Calculated properties

r2SCAN+rVV10 run on monoclinic (P21/c) Hf0.25Zr0.75O2 with Ti on 6.25% of the cation sites, stress-free, one quasi-random Zr23Hf7Ti2O64 cell finished: mean Born effective charge of Ti = 5.17 e, mean Born effective charge of Zr = 5.31 e, mean Born effective charge of Hf = 5.23 e, mean Born effective charge of O = -2.64 e